Simulation summary

(1 0 0) Y2Au2Bi surface (P4/mbm, tetragonal), 11.8 Å film by DFT-r2SCAN → mean distance to the nearest neighbour 2.956 Å, distance between the film's outermost nuclei 10.25 Å, shortest distance between two atoms 2.847 Å